First-principles data

formula	functional	remark	ΔE_rxn (species adsorbed separately) [eV]
elementary step cyclo[C(C(CH3)2)CHCHC(CH3)(O)CHCH]* -> cyclo[C(C(CH2)(CH3))CHCHC(CH3)(O)CHCH]* + H* on the Ru(10-11) surface	RPBE//rev-vdW-DF2	not checked against measurements	-0.39
the reaction cyclo[C(CH3)CH2CH2CH2CH2CH]* → cyclo[C(CH3)CH2CH2CH2CHCH]* + H* on Mo(110)	r2SCAN+rVV10//rev-vdW-DF2	not checked against measurements	-0.63